DFT results

- Ag5Se2Cl in C2/m: vdW-DF-C09 (remark: doubtful: it includes the strain energy of another functional's geometry) formation enthalpy -0.07 eV atom⁻¹
- Mg2Hg4SSe5 in P3m1, -2% biaxial strain in the (0001) plane: DFT (r2SCAN) volume per atom 27.3 Å3/atom
- CaFe2C2 in I4/mmm, at 6 GPa: DFT (r2SCAN) volume per atom 11.3 Å3/atom
- CdPd5Zn2 in P4/mmm: MACE-MPA-0 (machine-learned potential) speed of sound (shear waves, polycrystal) 2.057 km/s, θ_D from elastic constants 275.4 K
- CdPt2Al in P4/mmm, tetragonal: DFT-PBEsol average DOS within approximately ±0.2 eV of the Fermi level 0.285 states/eV per atom, ⟨v_F⟩ 8.362 10⁵ m/s, Hill-averaged shear modulus G_H 54.03 GPa, Young's modulus (Voigt–Reuss–Hill average) 147.2 GPa, C11 257.5 GPa, C12 118.5 GPa
- Cu2MnSiS3Se in Cm, monoclinic, at 2.5 GPa: PBEsol+DMFT highest long-lived on-site d-electron moment in the paramagnetic (PM) phase 4.778 μB, largest instantaneous d-shell magnetic moment 4.801 μB
- Nb6Au7 in R-3m, rhombohedral, on the lattice of Nb6Ni7: DFT (r2SCAN) nearest-neighbor distance averaged over all atoms 2.487 angstrom, mean first-shell distance at the Au site 2.630 angstrom
- MgCdSn2O4 in Pmm2: rev-vdW-DF2 calculated lowest direct bandgap 0.533 eV
- Ba3CaHf2S8 in P-3m1, trigonal: SevenNet-l3i5 (machine-learned potential) (remark: without LO-TO splitting) highest Γ-point phonon frequency 454 1/cm
- 2H-LiTaSe2 in P63/mmc, hexagonal: DFT-PBEsol total (electronic + ionic) dielectric constant 15.7
- C14H24Ge2 in C2/m, monoclinic, at 2 GPa: HSE06+D3 longest center-to-vertex distance in the H coordination polyhedron 1.089 angstrom, volumetric strain -12.38 %
- Ag2CdSnSe2Te2 in C2, monoclinic: hybrid DFT (HSE06) calculated lowest direct bandgap 0.688 eV, reciprocal of the direction-averaged inverse hole effective mass 0.220 m₀
- TlSbF4 in C2: SevenNet-0 (machine-learned potential) (remark: doubtful: it relaxed to a cell whose proportions differ from the given one's by over 8%) compression modulus 12 GPa
- ordered Hf0.5Ti0.5N in Pmmn, orthorhombic: DFT (r2SCAN) volume per atom 10.6 Å3/atom
- ordered Zr0.5Ti0.5O2 in I41md, tetragonal: revTPSS volume per atom 11.8 Å3/atom
- MnCoNi6 in Pmm2, -0.75% uniaxial strain along [001]: DFT-PBEsol longest center-to-vertex distance in the Co coordination polyhedron 2.475 angstrom, mean lateral strain ε_lat 0.223 %
- Fe2B3 in Cmcm: LDA+SOC calculated band-gap energy 0.00 eV
- Co7Ni in I4/mmm, tetragonal: DFT (r2SCAN) volume per atom 10.9 Å3/atom
- Sn3CuAg2 in R-3c, rhombohedral: SevenNet-l3i5 (machine-learned potential) volume per atom 22.4 Å3/atom
- Y4N2STe2 in C2/m, monoclinic, +1.6% uniaxial strain along [001], other dimensions held: hybrid DFT (HSE06) calculated lowest direct bandgap 1.768 eV, strain energy per atom 1.408 meV atom⁻¹, uniaxial stress σ (positive in tension) 1.260 GPa
- MgZn5Se2Te4 in P3m1, -2.4% biaxial strain in the (0001) plane: GLLB-SC m_e* 0.14 m₀
- NbMn8Fe3 in P3m1, trigonal: SevenNet-l3i5 (machine-learned potential) volume per atom 11.8 Å3/atom
- TiMo2TaSi4 in Pmm2, orthorhombic, +1.2% biaxial strain in the (100) plane: AM05 (remark: doubtful) average DOS within approximately ±0.2 eV of the Fermi level 0.446 states/eV per atom
- IrIn4 in Im-3m: hybrid DFT (HSE06) volume per atom 24.2 Å3/atom